Calculated properties

Task: estimate the HSE06 on r2SCAN geometries result for an O atom (bonded to 3 Ga at 1.83 to 1.89 Å) in amorphous indium gallium oxide with an atomic In:Ga ratio of 1:5 (pristine structure from quench run 4) (remark: such values missed their lab check; a learned potential made the glass).
Answer: quadrupole coupling C_Q of ¹⁷O 6.69 MHz

Q: What does DFT (r2SCAN) give for an O atom (bonded to 2 In and 2 Ga at 1.91 to 2.38 Å) in amorphous indium gallium zinc oxide with an atomic ratio of In:Ga:Zn = 2:1:2 (pristine structure from quench run 7) (remark: such values missed their lab check; a learned potential made the glass)?
A: The quadrupole coupling C_Q of ¹⁷O is 3.19 MHz and the field-gradient asymmetry η is 0.39.

Task: estimate the DFT (r2SCAN) result for an O atom (of a hydroxyl; neighbours Zn at 2.12 Å (which has 4 O), In at 2.24 Å (6 O), In at 2.26 Å (5 O); H at 1.006 Å; 1.01 Å from the defect) at interstitial H (charge -1; as a hydroxyl; nearest metals Zn at 2.6 Å, Zn at 2.6 Å, In at 2.6 Å, In at 2.8 Å and In at 2.8 Å) in amorphous indium gallium zinc oxide with an atomic ratio of In:Ga:Zn = 2:1:3 (remark: such values missed their lab check; a learned potential made the glass; it may ionize in a larger cell; metals trap two of the electrons, and in HSE06 such forms are almost never as stable as charge +1; includes a lasting rearrangement of the glass).
Answer: quadrupole coupling C_Q of ¹⁷O -3.77 MHz and field-gradient asymmetry η 0.74

Q: What does HSE06 on r2SCAN geometries give for an O atom (bonded to 2 In and 1 Ga; 3.85 Å from the defect) at an O vacancy (charge +2; the missing O was bonded to 2 Ga and 1 Zn; nearest metals Zn at 2.0 Å, Ga at 2.4 Å, Ga at 3.0 Å, Zn at 3.5 Å and In at 3.6 Å) in amorphous indium gallium zinc oxide with an atomic ratio of In:Ga:Zn = 1:4:1 (remark: such values missed their lab check; a learned potential made the glass)?
A: The quadrupole coupling C_Q of ¹⁷O is 5.87 MHz.

Q: What does HSE06 on r2SCAN geometries give for an O atom (bonded to 1 In and 3 Zn; 3.73 Å from the defect) at an O vacancy with one H 3.4 Å away (charge -1; as H on metal; the missing O was bonded to 4 Zn; the metals nearest to the vacant site are In at 1.8 Å, Zn at 1.9 Å, Zn at 1.9 Å, Zn at 2.7 Å and Zn at 3.1 Å) in amorphous indium zinc oxide with an atomic In:Zn ratio of 1:3 (remark: such values missed their lab check; a learned potential made the glass; it may ionize in a larger cell; metals trap two of the electrons, and in HSE06 such forms are almost never as stable as charge +1)?
A: The quadrupole coupling C_Q of ¹⁷O is 2.62 MHz.

Q: What does HSE06 on r2SCAN geometries give for an O atom (bonded to 3 Ga; 3.73 Å from the defect) at interstitial H (charge -1; as a hydroxyl; nearest metals Ga at 2.2 Å, Zn at 2.4 Å, Zn at 2.5 Å, Ga at 2.5 Å and Zn at 2.6 Å) in amorphous indium gallium zinc oxide with an atomic ratio of In:Ga:Zn = 1:2:1 (remark: such values missed their lab check; a learned potential made the glass; metals trap two of the electrons, and in HSE06 such forms are almost never as stable as charge +1; includes a lasting rearrangement of the glass)?
A: The quadrupole coupling C_Q of ¹⁷O is 5.77 MHz.

Task: estimate the HSE06 on r2SCAN geometries result for an O atom (bonded to 2 In and 1 Ga; 2.99 Å from the defect) at interstitial H (charge +1; as a hydroxyl; nearest metals Ga at 2.4 Å, In at 2.5 Å, Ga at 2.5 Å, Ga at 2.8 Å and Ga at 3.0 Å) in amorphous indium gallium zinc oxide with an atomic ratio of In:Ga:Zn = 2:3:1 (remark: such values missed their lab check; a learned potential made the glass; includes a lasting rearrangement of the glass).
Answer: quadrupole coupling C_Q of ¹⁷O 6.27 MHz

Task: estimate the DFT (r2SCAN) result for an O atom (bonded to 2 Ga and 1 Zn; 2.94 Å from the defect) at an O vacancy (charge +2; the missing O was bonded to 1 In and 2 Ga; nearest metals Ga at 2.4 Å, In at 2.5 Å, Ga at 2.5 Å, Zn at 2.9 Å and Zn at 3.3 Å) in amorphous indium gallium zinc oxide with an atomic ratio of In:Ga:Zn = 1:3:2 (remark: such values missed their lab check; a learned potential made the glass).
Answer: quadrupole coupling C_Q of ¹⁷O 6.54 MHz and field-gradient asymmetry η 0.60

Task: estimate the DFT (r2SCAN) result for an O atom (bonded to 4 In; to 3 In without the defect; 2.80 Å from the defect) at an O vacancy with one H 2.3 Å away (charge -1; as H on metal; the missing O was bonded to 3 In; the metals nearest to the vacant site are In at 1.5 Å, In at 1.9 Å, In at 2.3 Å, In at 3.1 Å and In at 3.5 Å) in amorphous indium gallium zinc oxide with an atomic ratio of In:Ga:Zn = 10:1:1 (remark: such values missed their lab check; a learned potential made the glass; it may ionize in a larger cell; metals trap two of the electrons, and in HSE06 such forms are almost never as stable as charge +1).
Answer: quadrupole coupling C_Q of ¹⁷O 3.00 MHz and field-gradient asymmetry η 0.67

Q: What does LAK on r2SCAN geometries give for an O atom (bonded to 1 In, 1 Ga and 2 Zn; 3.56 Å from the defect) at an O vacancy holding one H (charge -1; as H on metal; the missing O was bonded to 1 In and 2 Ga; nearest metals Ga at 1.9 Å, Ga at 2.0 Å, In at 2.3 Å, In at 3.0 Å and Zn at 3.5 Å) in amorphous In-Ga-Zn oxide (In:Ga:Zn = 2:1:1) (remark: such values missed their lab check; a learned potential made the glass; it may ionize in a larger cell; metals trap two of the electrons, and in HSE06 such forms are almost never as stable as charge +1)?
A: The quadrupole coupling C_Q of ¹⁷O is 2.55 MHz.

Q: What does HSE06 on r2SCAN geometries give for an O atom (bonded to 4 In; 3.54 Å from the defect) at an O vacancy (charge +2; the missing O was bonded to 2 In and 1 Ga; nearest metals In at 2.2 Å, In at 2.2 Å, Ga at 2.9 Å, In at 3.1 Å and Ga at 3.2 Å) in amorphous In-Ga oxide (In:Ga = 2:1) (remark: such values missed their lab check; a learned potential made the glass)?
A: The quadrupole coupling C_Q of ¹⁷O is 3.22 MHz.

Task: estimate the DFT (r2SCAN) result for an O atom (bonded to 1 Ga and 3 Zn; 2.71 Å from the defect) at an O vacancy holding one H (charge -1; as H on metal; the missing O was bonded to 2 In and 2 Zn; nearest metals In at 1.7 Å, In at 2.1 Å, Zn at 2.3 Å, Zn at 2.3 Å and In at 3.2 Å) in amorphous indium gallium zinc oxide with an atomic ratio of In:Ga:Zn = 4:2:3 (remark: such values missed their lab check; a learned potential made the glass; metals trap two of the electrons, and in HSE06 such forms are almost never as stable as charge +1).
Answer: quadrupole coupling C_Q of ¹⁷O -1.58 MHz and field-gradient asymmetry η 0.41

Q: What does HSE06 on r2SCAN geometries give for an O atom (bonded to 2 Ga and 1 Zn at 1.81 to 1.93 Å) in amorphous Ga-Zn oxide (Ga:Zn = 1:1) (defect-free, quenched sample 3) (remark: such values missed their lab check; a learned potential made the glass)?
A: The quadrupole coupling C_Q of ¹⁷O is 5.43 MHz.

Task: estimate the DFT (r2SCAN) result for an O atom (neighbours Ga at 1.85 Å (which has 4 O), Ga at 1.94 Å (4 O), Ga at 2.05 Å (5 O); H at 2.25 Å; 2.25 Å from the defect) at interstitial H (charge -1; as H on metal; nearest metals Zn at 1.6 Å, Ga at 1.8 Å, Ga at 2.7 Å, Ga at 2.8 Å and Ga at 2.8 Å) in amorphous gallium zinc oxide with an atomic Ga:Zn ratio of 5:1 (remark: such values missed their lab check; a learned potential made the glass; usually not the lowest form at this charge).
Answer: quadrupole coupling C_Q of ¹⁷O 6.14 MHz and field-gradient asymmetry η 0.19

Q: What does DFT (r2SCAN) give for an O atom (bonded to 3 In and 1 Ga; 2.88 Å from the defect) at an O vacancy with one H 4.0 Å away (charge -1; as H on metal; the missing O was bonded to 2 In and 2 Zn; the metals nearest to the vacant site are Ga at 1.6 Å, In at 1.6 Å, Zn at 2.1 Å, Ga at 3.2 Å and Zn at 3.4 Å) in amorphous In-Ga-Zn oxide (In:Ga:Zn = 3:1:1) (remark: such values missed their lab check; a learned potential made the glass; it may ionize in a larger cell; metals trap two of the electrons, and in HSE06 such forms are almost never as stable as charge +1)?
A: The quadrupole coupling C_Q of ¹⁷O is -1.83 MHz and the field-gradient asymmetry η is 0.75.

Q: What does LAK on r2SCAN geometries give for an O atom (neighbours Ga at 1.91 Å (which has 5 O), Zn at 1.97 Å (4 O), Ga at 1.98 Å (4 O), In at 2.23 Å (6 O); 2.34 Å from the defect) at an O vacancy (charge 0; the missing O was bonded to 1 In, 2 Ga and 1 Zn; nearest metals In at 1.6 Å, Ga at 1.6 Å, Ga at 2.7 Å, Zn at 3.1 Å and Ga at 3.2 Å) in amorphous indium gallium zinc oxide with an atomic ratio of In:Ga:Zn = 3:2:1 (remark: such values missed their lab check; a learned potential made the glass; the structure isn't a minimum in HSE06; the sign means little, as η is near 1)?
A: The quadrupole coupling C_Q of ¹⁷O is -2.15 MHz and the field-gradient asymmetry η is 0.80.

Task: estimate the HSE06 on r2SCAN geometries result for an O atom (bonded to 3 In and 1 Zn; 3.09 Å from the defect) at interstitial H (charge +1; as a hydroxyl; nearest metals Zn at 2.4 Å, In at 2.6 Å, In at 2.7 Å, In at 2.8 Å and Zn at 2.8 Å) in amorphous In-Zn oxide (In:Zn = 5:1) (remark: such values missed their lab check; a learned potential made the glass).
Answer: quadrupole coupling C_Q of ¹⁷O 4.65 MHz

Task: estimate the DFT (r2SCAN) result for an O atom (bonded to 1 Ga and 3 Zn; 3.35 Å from the defect) at an O vacancy (charge 0; the missing O was bonded to 1 Ga and 3 Zn; nearest metals Zn at 1.6 Å, Zn at 1.7 Å, Ga at 1.8 Å, Zn at 2.3 Å and Zn at 3.5 Å) in amorphous gallium zinc oxide with an atomic Ga:Zn ratio of 1:2 (remark: such values missed their lab check; a learned potential made the glass).
Answer: quadrupole coupling C_Q of ¹⁷O 2.45 MHz and field-gradient asymmetry η 0.81

Q: What does LAK on r2SCAN geometries give for an O atom (bonded to 4 Zn; 3.96 Å from the defect) at interstitial H (charge -1; as H on metal; nearest metals Zn at 1.7 Å, Zn at 1.8 Å, Zn at 2.8 Å, Zn at 3.3 Å and Zn at 3.4 Å) in amorphous Ga-Zn oxide (Ga:Zn = 1:5) (remark: such values missed their lab check; a learned potential made the glass; usually not the lowest form at this charge)?
A: The quadrupole coupling C_Q of ¹⁷O is -2.38 MHz.

Q: What does HSE06 on r2SCAN geometries give for an O atom (bonded to 4 Zn; 3.46 Å from the defect) at an O vacancy (charge 0; the missing O was bonded to 2 In and 1 Zn; nearest metals In at 1.6 Å, Zn at 1.6 Å, In at 2.1 Å, Zn at 2.9 Å and Zn at 3.2 Å) in amorphous indium zinc oxide with an atomic In:Zn ratio of 1:2 (remark: such values missed their lab check; a learned potential made the glass)?
A: The quadrupole coupling C_Q of ¹⁷O is 2.10 MHz.

Task: estimate the DFT (r2SCAN) result for an O atom (bonded to 2 Ga and 1 Zn; 2.65 Å from the defect) at an O vacancy holding two H (charge 0; as two H on metals; the missing O was bonded to 2 Ga and 1 Zn; nearest metals Ga at 1.8 Å, Ga at 1.9 Å, Zn at 2.5 Å, Ga at 2.6 Å and Zn at 3.2 Å) in amorphous In-Ga-Zn oxide (In:Ga:Zn = 1:3:6) (remark: such values missed their lab check; a learned potential made the glass).
Answer: quadrupole coupling C_Q of ¹⁷O 5.35 MHz and field-gradient asymmetry η 0.36

Q: What does DFT (r2SCAN) give for an O atom (bonded to 1 In and 3 Zn at 1.89 to 2.16 Å) in amorphous indium gallium zinc oxide with an atomic ratio of In:Ga:Zn = 5:1:6 (pristine structure from quench run 7) (remark: such values missed their lab check; a learned potential made the glass)?
A: The quadrupole coupling C_Q of ¹⁷O is -2.76 MHz and the field-gradient asymmetry η is 0.12.

Task: estimate the HSE06 on r2SCAN geometries result for an O atom (bonded to 2 Ga and 2 Zn; 2.38 Å from the defect) at an O vacancy holding two H (charge +2; as one H on metal and a hydroxyl; the missing O was bonded to 2 Ga and 2 Zn; nearest metals Ga at 1.7 Å, Ga at 2.3 Å, Zn at 2.4 Å, Zn at 2.5 Å and Ga at 3.5 Å) in amorphous Ga-Zn oxide (Ga:Zn = 2:1) (remark: such values missed their lab check; a learned potential made the glass).
Answer: quadrupole coupling C_Q of ¹⁷O -3.87 MHz

Task: estimate the LAK on r2SCAN geometries result for an O atom (bonded to 2 In and 1 Ga; 3.72 Å from the defect) at an O vacancy holding two H (charge +2; as one H on metal and a hydroxyl; the missing O was bonded to 3 In; nearest metals In at 2.1 Å, In at 2.1 Å, In at 2.2 Å, In at 3.0 Å and In at 3.5 Å) in amorphous indium gallium zinc oxide with an atomic ratio of In:Ga:Zn = 4:1:1 (remark: such values missed their lab check; a learned potential made the glass; the structure isn't a minimum in HSE06).
Answer: quadrupole coupling C_Q of ¹⁷O 4.50 MHz

Task: estimate the LAK on r2SCAN geometries result for an O atom (bonded to 1 Ga and 2 Zn; 2.99 Å from the defect) at an O vacancy with one H 2.1 Å away (charge -1; as H on metal; the missing O was bonded to 1 Ga and 2 Zn; the metals nearest to the vacant site are Zn at 1.4 Å, Ga at 1.6 Å, Zn at 2.8 Å, Zn at 3.4 Å and Zn at 3.6 Å) in a-InGaZnO$_{4}$ (remark: such values missed their lab check; a learned potential made the glass; metals trap two of the electrons, and in HSE06 such forms are almost never as stable as charge +1).
Answer: quadrupole coupling C_Q of ¹⁷O 3.92 MHz

Task: estimate the HSE06 on r2SCAN geometries result for an O atom (bonded to 3 In and 1 Zn; 2.70 Å from the defect) at interstitial H (charge -1; as H on metal; nearest metals Zn at 1.7 Å, In at 1.9 Å, In at 2.7 Å, In at 3.1 Å and In at 3.2 Å) in amorphous indium zinc oxide with an atomic In:Zn ratio of 2:1 (remark: such values missed their lab check; a learned potential made the glass; usually not the lowest form at this charge).
Answer: quadrupole coupling C_Q of ¹⁷O 3.92 MHz

Task: estimate the LAK on r2SCAN geometries result for an O atom (bonded to 3 Ga; 2.28 Å from the defect) at interstitial H (charge -1; as H on metal; nearest metals In at 1.8 Å, In at 1.9 Å, Ga at 2.6 Å, Ga at 3.0 Å and Ga at 3.1 Å) in amorphous In-Ga oxide (In:Ga = 1:2) (remark: such values missed their lab check; a learned potential made the glass; usually not the lowest form at this charge; includes a lasting rearrangement of the glass).
Answer: quadrupole coupling C_Q of ¹⁷O 6.47 MHz

Task: estimate the DFT (r2SCAN) result for an O atom (bonded to 2 In and 2 Ga; to 2 In and 1 Ga without the defect; 3.67 Å from the defect) at interstitial H (charge -1; as H on metal; nearest metals In at 1.8 Å, In at 2.2 Å, In at 2.5 Å, Ga at 3.0 Å and Ga at 3.2 Å) in amorphous indium gallium oxide with an atomic In:Ga ratio of 1:1 (remark: such values missed their lab check; a learned potential made the glass; usually not the lowest form at this charge).
Answer: quadrupole coupling C_Q of ¹⁷O 3.06 MHz and field-gradient asymmetry η 0.55

Q: What does LAK on r2SCAN geometries give for an O atom (bonded to 1 In, 1 Ga and 2 Zn; 3.06 Å from the defect) at an O vacancy (charge 0; the missing O was bonded to 2 In, 1 Ga and 1 Zn; nearest metals Ga at 1.6 Å, In at 1.9 Å, Zn at 2.3 Å, In at 2.7 Å and Ga at 3.0 Å) in amorphous indium gallium zinc oxide with an atomic ratio of In:Ga:Zn = 1:1:2 (remark: such values missed their lab check; a learned potential made the glass; includes a lasting rearrangement of the glass)?
A: The quadrupole coupling C_Q of ¹⁷O is 2.98 MHz.

Q: What does HSE06 on r2SCAN geometries give for an O atom (of a hydroxyl; neighbours Zn at 1.98 Å (which has 4 O), In at 2.15 Å (5 O), Zn at 2.20 Å (4 O); H at 1.004 Å; 1.0 Å from the defect) at interstitial H (charge +1; as a hydroxyl; nearest metals Zn at 2.5 Å, Zn at 2.5 Å, In at 2.6 Å, Zn at 2.9 Å and Zn at 2.9 Å) in amorphous indium zinc oxide with an atomic In:Zn ratio of 1:1 (remark: such values missed their lab check; a learned potential made the glass)?
A: The quadrupole coupling C_Q of ¹⁷O is -4.22 MHz and the field-gradient asymmetry η is 0.50.

Task: estimate the DFT (r2SCAN) result for an O atom (bonded to 4 In at 2.14 to 2.38 Å) in amorphous In2O3 (defect-free, quenched sample 6) (remark: such values missed their lab check; a learned potential made the glass; the sign means little, as η is near 1).
Answer: quadrupole coupling C_Q of ¹⁷O 3.07 MHz and field-gradient asymmetry η 0.94

Task: estimate the DFT (r2SCAN) result for an O atom (bonded to 4 Zn; to 3 Zn without the defect; 3.35 Å from the defect) at an O vacancy holding one H (charge -1; as H on metal; the missing O was bonded to 1 In and 3 Zn; nearest metals Zn at 1.7 Å, Zn at 1.9 Å, In at 2.1 Å, Zn at 2.6 Å and Zn at 2.9 Å) in amorphous indium zinc oxide with an atomic In:Zn ratio of 1:5 (remark: such values missed their lab check; a learned potential made the glass; it may ionize in a larger cell; metals trap two of the electrons, and in HSE06 such forms are almost never as stable as charge +1).
Answer: quadrupole coupling C_Q of ¹⁷O -2.71 MHz and field-gradient asymmetry η 0.69